DFT results

r2SCAN with semicore states gives a Ga atom (bonded to 4 O at 1.82 to 1.94 Å) in a-InGaZnO₄ (cooling rate 270 K/ps) (no defects, quench #2) (remark: such values missed their lab check; a learned potential made the glass) a ⁷¹Ga quadrupolar coupling constant C_Q of 22.5 MHz.